DFT results

crystal; space group; system; theory; remark; result
monoclinic HfO2; P21/c; Mg on Hf's site next to W on Hf's site, charge -1, spin 1/2, about C1 symmetry, nucleus: W with 7 O at 1.86 to 2.22 Å, part of the defect and with the most spin; hybrid DFT (HSE06); "transition-metal guests' couplings missed their lab check; much of the isotropic part may be the PAW potential's error; the PAW potential made test molecules' isotropic parts too large; the orbital term is left out, and may be large; the isotropic part lacks core polarization; in a test radical the isotropic part was over 25% off the all-electron value"; "¹⁸³W hyperfine tensor principal value of smallest magnitude -111 MHz; principal ¹⁸³W hyperfine coupling constant (second largest in magnitude) -167 MHz; largest-magnitude ¹⁸³W HFC principal component -238 MHz"
dissociative step Si₂H₆* → 2 SiH₃* on the Si-terminated NbSi₂(101̄2) slab precovered to 6.5 Br nm⁻²; -; A = 1.53 nm²; optB88-vdW//rev-vdW-DF2; "not checked against measurements; the surface itself rearranges; an adsorbed state may be short-lived"; ΔE of reaction with adsorbates at infinite separation 0.06 eV
gallium arsenide (GaAs); -; Si_As–Ga_As pair, charge 0, spin 1/2, about C1 symmetry, nucleus: As with 4 Ga at 2.45 to 2.47 Å, 4.04 Å from the atom with the most spin; hybrid DFT (HSE06); sensitive to the k-mesh; "⁷⁵As nuclear quadrupole coupling constant 16.6 MHz; EFG asymmetry (Vxx − Vyy)/Vzz 0.74; atomic spin population (Voronoi partitioning) 0.059 electrons; s-projected spin magnetization within the atom's PAW sphere 0.002 electrons; PAW-sphere p spin population of the atom 0.033 electrons; d contribution to the site's PAW-sphere spin magnetisation 0.001 electrons"
a-InGaO (In:Ga = 1:5); -; "In atom (bonded to 6 O; 3.52 Å from the defect) at interstitial H (charge -1; as H on metal; nearest metals Ga at 1.5 Å, Ga at 2.2 Å, Ga at 2.6 Å, Ga at 3.2 Å and Ga at 3.3 Å)"; DFT (r2SCAN); "such values missed their lab check, which had only other elements; a learned potential made the glass; usually not the lowest form at this charge"; "¹¹⁵In quadrupole coupling C_Q (eQV_zz/h) 195 MHz; electric-field-gradient (EFG) asymmetry η 0.48"
Ge; Fd3̄m, cubic; periodically ordered alloy containing 1 O_Ge per 16 Ge lattice sites, charge-neutral Ge₁₅O supercell, space group Imm2, [111] tensile loading, all other stresses zero; DFT (r2SCAN); the cell distorts with no load, and only one orientation of that was followed; "transverse strain ε⊥ orthogonal to [011̄] and the load under an applied tensile strain of 1% -0.1 %; transverse strain ε⊥ orthogonal to [011̄] and the load under an applied tensile strain of 2.5% -0.4 %; transverse strain ε⊥ orthogonal to [011̄] and the load under an applied tensile strain of 5% -0.7 %; transverse strain ε⊥ orthogonal to [011̄] and the load under an applied tensile strain of 7.5% -1.0 %; transverse strain ε⊥ orthogonal to [011̄] and the load under an applied tensile strain of 10% -1.0 %; transverse strain ε⊥ orthogonal to [011̄] and the load under an applied tensile strain of 12.5% -1.3 %"
InF₃(011̄2) facet; -; reaction In* + 3 F* + NMe3(g) → In vacancy + InF3(NMe3)(g) at a top In atom (originally bonded to 6 F), cell area 1.17 nm²; HSE06-D3(BJ)//r²SCAN+rVV10; not checked against measurements; overall reaction energy per atom removed 3.18 eV
amorphous InGaZnO_x (In/Ga/Zn molar ratio 2/1/1); -; "Ga atom (with a share of the trapped electrons; neighbours O at 1.85, 1.90 and 1.94 Å; nearest metal In at 2.61 Å; 1.68 Å from the defect) at an O vacancy (charge 0; the missing O was bonded to 1 In and 2 Ga; nearest metals In at 1.6 Å, Ga at 1.7 Å, Ga at 2.2 Å, Zn at 3.4 Å and Zn at 3.5 Å)"; r²SCAN ΔSCF; "not checked against measurements; a learned potential made the glass"; Ga 2p XPS binding energy shift vs. the mean over Ga atoms in the defect-free film -0.77 eV
F migration from adsorbed ZrF₄ to adsorbed Al(CH₃CH(CH₂)CH₃)2 to give Al(CH₃CH(CH₂)CH₃)2F* + ZrF₃* on Al-terminated D023-ZrAl₃(110); -; -; harmonic transition-state theory on RPBE//rev-vdW-DF2; the saddle has no imaginary mode on a rigid slab; "log10 of the forward rate constant in site⁻¹ s⁻¹ at 200 °C and unit coverages 4.8; log10 of the forward rate constant in site⁻¹ s⁻¹ at 300 °C and unit coverages 6.3; log10 of the forward rate constant in site⁻¹ s⁻¹ at 400 °C and unit coverages 7.4; log10 of the site-normalized backward rate constant in s⁻¹ at unit coverages, 300 °C 9.2"
[TiF₂(OH)(H₂O)₃] in water; -; octahedral, S = 1/2; ωB97M-V/SMD//B3LYP-D4 with no outer waters; -; "Ti–F Wiberg bond index 0.61; Ti–hydroxido Wiberg BO 0.69; min. Ti–O(aqua) Wiberg bond order (WBO) 0.20; max. WBI(Ti–OH2) 0.32"
fluorinated (101̄0) facet of wurtzite-phase ZnO carrying 11.9 F per square nanometre; -; ligand transfer F* + TiBr4 → Br* + TiFBr3, which hands Br to a top Zn atom (originally bonded to 4 F and 1 O), cell area 1.34 nm²; r²SCAN+rVV10; "this method missed its lab check on barriers; a higher saddle may lie on the way; a lower path may exist; the barrier may be largely the molecule's release from another site; the surface is metastable, as it has a lower form"; "transition-state energy relative to the separated reactants -0.84 eV; energy barrier of the back reaction from the adsorbed products 0.86 eV"
baddeleyite (ZrO₂); -; N_O–Al_Zr pair, charge +3, spin 1/2, on the O site with 3 Zr at a mean 2.09 Å, about C1 symmetry, nucleus: O with 1 N at 1.35 Å and 2 Zr at 2.19 to 2.31 Å, 1.35 Å from the atom with the most spin; r²SCAN on HSE06 geometries; -; "electric quadrupole interaction constant eQV_zz/h of O-17 -12.5 MHz; atomic spin population (Voronoi partitioning) 0.115 electrons"
a-GaZnO (Ga:Zn = 1:5); -; "Ga atom (neighbours O at 1.83, 1.84 and 1.86 Å; H at 1.60 Å; nearest metal Zn at 2.89 Å; 1.6 Å from the defect) at an O vacancy holding one H (charge +1; as H on metal; the missing O was bonded to 1 Ga and 3 Zn; nearest metals Ga at 1.8 Å, Zn at 2.0 Å, Zn at 2.5 Å, Zn at 2.7 Å and Ga at 3.2 Å)"; LAK on r²SCAN geometries; "such values missed their lab check; a learned potential made the glass"; "quadrupole interaction constant C_Q of the ⁷¹Ga nucleus 14.4 MHz; electric-field-gradient (EFG) asymmetry η 0.84"
hydroxylated hexagonal La2O3(0001), with 10.0 OH per nm²; -; "band of the bend of OH bonded to Hf and two La (the highest in wavenumber of 3 such; one mode per cell) at the reacting site before the step O-H* + O-HfCl3* → (O)2HfCl2* + HCl (earlier: HfCl4 binds at O-H and loses Cl as HCl), 1.2 nm² cell"; rev-vdW-DF2; "such values missed their lab check in r2SCAN+rVV10; one of several forms of this termination"; vibrational frequency in the harmonic approximation 828 cm⁻¹
near-interface O vacancy in the La-doped HfO₂/SiO₂/Si(001) gate stack; -; 0.3 Å into the amorphous SiO2 from interface 3, the second interface of SiO2 with HfO2, total charge 0, reaction: the O vacancy + H2 → 2 H on its cations; HSE06 + transition-state theory with a kT/h prefactor; "one path at one site in one model; not checked against measurements"; "log10 of the ZPE-corrected reverse rate constant in s⁻¹ at 125 °C -3.5; log10 of the ZPE-corrected reverse rate constant in s⁻¹ at 400 °C 3.4"
amorphous phase of InGaZnO₄ (3 K/ps quench); -; "O atom (neighbours Zn at 1.88 Å (which has 4 O), Zn at 1.93 Å (4 O), Zn at 2.11 Å (4 O), In at 2.13 Å (3 O); 2.5 Å from the defect) at an O vacancy (charge 0; the missing O was bonded to 2 In and 2 Zn; nearest metals In at 1.9 Å, In at 1.9 Å, Zn at 2.2 Å, Zn at 2.3 Å and Ga at 3.4 Å), broadened by 1 eV, energy scale aligned to the experimental peak of ZnO"; r²SCAN with a full core hole; "such values missed their lab check; a learned potential made the glass"; "oxygen K-edge photoabsorption onset (defined by σ reaching 0.25 Mb) 531.94 eV; O K-edge XAS intensity-weighted average energy (IWAE, 528–548 eV) 538.75 eV; O K-edge XANES peak energy (peak 1 of 4) 533.5 eV; energy of the 2nd of 4 peaks in the O K-edge XANES 535.2 eV; O K-edge photoabsorption peak location (no. 3 of 4) 537.9 eV; O K-edge XAS peak position (4th of 4 peaks) 543.6 eV"
amorphous InGaZnO_x (In/Ga/Zn molar ratio 1/1/4); -; "O atom (bonded to 1 In, 1 Ga and 1 Zn; 3.62 Å from the defect) at an O vacancy holding one H (charge -1; as H on metal; the missing O was bonded to 1 In and 2 Zn; nearest metals Zn at 1.6 Å, Zn at 1.8 Å, In at 1.8 Å, In at 2.8 Å and Zn at 2.8 Å)"; HSE06 on r²SCAN geometries; "such values missed their lab check; a learned potential made the glass; metals trap two of the electrons, and in HSE06 such forms are almost never as stable as charge +1; the sign means little, as η is near 1"; C_Q (e²qQ/h) of ¹⁷O 4.76 MHz
aqueous cleavage of the Sn-O bond of Sn(OH)3-OSn(OH)2CH3 (a cluster model of a tin-oxo resist) by HF with H3O⁺; -; extra explicit H2O: 3, etchant: 1 mol/L, preassociated, pathway: metal binds incoming ligand first; ωB97M-V/SMD//B3LYP-D4; "this method missed its lab check; the metal has fewer neighbors than in many solids, so may react far more easily than its film; the metal may hold too few waters; ωB97M-V's barriers on metals are below measured ones; forms with a further bridge, which can be much lower, were left out"; common logarithm of the transition-state theory (TST) rate per bond per second with 1 molar pre-associated etchant at 25 °C 4.3
bare Cu2O(111); -; "surface Cu atom (bonded to 2 O, and to Cl of the adsorbate; level with the adsorbate-free surface's top heavy atom) beside reacted Si2Cl6 (split into Cl4Si2 (on Cu and O) and 2 × Cl (on Cu)), coverage 0.81 per nm²"; PBEsol ΔSCF on r²SCAN+rVV10 geometries; "its lab check passed, but had no case like this; another termination may be more stable; the surface is metastable, as it has a lower form; other products may be lower; less sure, as electrons probably drifted into a level that the hole pulls down; less sure for a transition metal in a compound"; Cu 2p3/2 CLS relative to the substrate component -0.23 eV
ZB ZnO containing germanium dopants on 4.17% of cation sites and compensating cation vacancies at a site fraction of 4.17%; -; zero pressure, one Zn₄₄Ge₂O₄₈ SQS; HSE06 on r²SCAN+rVV10 geometries; not checked against measurements; ΔE relative to wurtzite 25.9 meV per formula unit
wurtzite AlN; P63mc; Os on Al's site, charge +3, spin 1, about C3v symmetry, nucleus: N with 4 Al at 1.86 to 1.91 Å, 3.7 Å from the atom with the most spin, mean of 6 alike; hybrid DFT (HSE06); -; PAW-sphere p spin population of the atom 0.006 electrons
the reaction HfHCpCl2* → HfCpCl2* + H* on Hf/N-terminated HfN(100); -; -; harmonic transition-state theory on r²SCAN+rVV10//rev-vdW-DF2; the same calculation in rev-vdW-DF2 missed its lab check on barriers; "log10 of the rate constant of the forward reaction in s⁻¹ at 200 °C 2.8; log10 of the rate constant of the forward reaction in s⁻¹ at 300 °C 4.7; log10 of the rate constant of the forward reaction in s⁻¹ at 400 °C 6.0; log10 of the site-normalized backward rate constant in s⁻¹ at unit coverages, 300 °C 9.6"
gallium nitride (GaN); -; Ruᵢ center, charge +1, spin 1/2, about Cs symmetry, nucleus: Ga with 4 N at 1.84 to 2.14 Å and 1 Ru at 2.28 Å, 2.28 Å from the atom with the most spin, mean of 2 alike; hybrid DFT (HSE06); "this charge is never the stable one; the isotropic part lacks core polarization"; "A_iso(⁶⁹Ga) -25.0 MHz; axial hyperfine coupling constant b of ⁶⁹Ga (with A∥ = a + 2b) 3.18 MHz"
amorphous In-Ga-Zn oxide (In:Ga:Zn = 3:2:1); -; "O atom (of a hydroxyl; neighbours Zn at 2.01 Å (which has 4 O), Ga at 2.03 Å (5 O), Zn at 2.12 Å (4 O); H at 0.992 Å; 0.99 Å from the defect) at interstitial H (charge +1; as a hydroxyl; nearest metals Ga at 2.4 Å, Zn at 2.4 Å, Zn at 2.6 Å, In at 2.6 Å and In at 2.7 Å), 1 eV broadening, energy scale calibrated to ZnO's measured peak"; LAK with a full core hole on r²SCAN geometries; "not checked against measurements; a learned potential made the glass"; "X-ray absorption cross-section σ at O K-edge peak 1 of 2 0.92 Mb; X-ray absorption cross-section σ at the 2nd of 2 O K-edge peaks 1.35 Mb"
orthorhombic Sb₂Se₃; Pnma, orthorhombic; Crᵢ center; hybrid DFT (HSE06); "a lower state may be missing; a charge may not be stable; a further charge may be stable; this method missed its lab check"; minimum stable charge state -4 e